r²SCAN gives silver manganese tin oxide (AgMnSn$_6$O$_{16}$) [Pmmm] (remark: the magnetic order is undecided) a net magnetization of 0.1 μB/atom.

r²SCAN predicts that paracelsian (barium aluminosilicate) has a net magnetization of 0.0 μB/atom.

r2SCAN+rVV10 gives barium zinc oxide (BaZn$_2$O$_3$) [Cmc2$_1$] a ρ$_{calc}$ of 5.95 g/cm³, a ΔE vs. competing phases of 11 meV per atom and an atomization energy per atom of 4.45 eV atom⁻¹.

r²SCAN gives ScTiPd2 [Fm-3m] a ρ$_{calc}$ of 7.56 g/cm³, a ΔE vs. competing phases of 92 meV per atom, an atomization energy per atom of 4.88 eV atom⁻¹ and a density of states at the Fermi level of 0.95 per eV per atom.